Simulation summary

| compound | system | functional | remark | shortest bond length Ru-Ru [Å] | longest bond length Ru-Ru [Å] | bond length Ru-I (to the adsorbate) [Å] | bond length Ru-Hf (to the adsorbate) [Å] |
|---|---|---|---|---|---|---|---|
| Ru(0001) surface with a 1/4 ML p(2×2) oxygen adlayer in hcp hollow sites | surface Ru atom (bonded to 9 Ru, and to I and Hf of the adsorbate; 1.1 Å below the adsorbate-free surface's top heavy atom; one of 2 alike) beside intact adsorbed HfI4, at a coverage of 0.99/nm² | r2SCAN+rVV10 | partly dissociated, with a bond stretched by over 18%; a bond of the surface opens | 2.60 | 2.82 | 2.81 | 3.08 |